[HSE06 on r2SCAN geometries] InGaZnO4 in a low-density amorphous state at 4.75 g/cm³, O atom (bonded to 1 In and 2 Zn at 1.87 to 1.99 Å), defect-free quenched configuration #2 (remark: such values missed their lab check; a learned potential made the glass; the sign means little, as η is near 1): quadrupole coupling C_Q of ¹⁷O = 5.95 MHz